Simulation summary

| crystal | space group | case | measured | method | remark | result |
|---|---|---|---|---|---|---|
| Y2Co4Si3P | P4mm | +2% uniaxial strain along [110], other dimensions held | - | PBEsol+DMFT | - | calculated bandgap energy 0.0 eV |
| monoclinic Co2Pt5Ni3 | C2/m | +1.6% (001) biaxial strain | - | DFT-PBEsol | - | atomic volume 13 Å3/atom |
| TaCo5 | P-62m | - | - | EAM (force field) | - | lowest zone-center optical phonon frequency (negative if imaginary) 134.6 1/cm |
| rhombohedral MgPb3Se2Te2 | R3m | - | - | DFT-PBEsol | - | formation energy from the elements -0.6 eV per atom |
| tetragonal MnRh2Ge4 | P4/mmm | - | - | DFT (r2SCAN) | - | atomic volume 15 Å3/atom |
| Pb7SiC4 | P3m1 | - | - | MS-PBEl | - | N(E) within ~0.4 eV of EF 0.305 states/eV per atom |
| monoclinic CaSeF6 | C2/m | - | - | MS1 | - | CBM effective mass 1.43 m₀ |
| trigonal SrFe2Se6 | P-31m | - | - | DFT-PBEsol | - | N(E) within ~0.2 eV of EF 0.792 states/eV per atom; spin polarisation in the vicinity of the Fermi level 9.50 %; maximum local spin moment 0.813 μ_B |
| rhombohedral SrCdS2O8 | R-3 | - | - | hybrid DFT (HSE06) | doubtful: it includes the strain energy of another functional's geometry | formation energy from the elements -1.9 eV per atom |
| chalcopyrite CuBSe2 | - | -4.5% equibiaxial strain in (001), other strain components zero | - | DFT (r2SCAN) | - | energy at which optical absorption first reaches 10 per micrometre 2.945 eV; reflectance at 589 nm 29.20 %; refractive index n (λ = 589 nm) 3.351; absorption index k at 589 nm 0.001; refractive index n (λ = 193 nm) 2.510; absorption index k at 193 nm 1.207 |
| trigonal Re3Se4Te2 | P3m1 | at 3 GPa | - | HSE06+D3(BJ) | - | N(E) within ~0.2 eV of EF 0.420 states/eV per atom |
| cubic MnPd2Sb | Fm-3m | fixed MnNi2Sb cell | unstrained MnPd2Sb (L2_1 Heusler, Fm-3m): saturation moment per atom 1.1 μB | WC | - | net magnetization 1.0 μB/atom |
| orthorhombic NiPtCuAl3 | Pmm2 | at 2.5 GPa | - | DFT (r2SCAN) | - | N(E) within ~0.2 eV of EF 0.403 states/eV per atom |
| CrAu3 | Pm-3m | -2% biaxial strain in the (001) plane | - | optB86b-vdW+SOC | - | calculated bandgap energy 0.0 eV |
| tetragonal K2SF2Cl4 | I4/mmm | fixed K2SeF2Cl4 cell | - | DD-RSH-CAM | - | calculated Eg (direct) 4.611 eV |
| orthorhombic In8P3Sb5 | C222 | - | - | DFT-PBEsol | - | formation energy from the elements 0.1 eV per atom |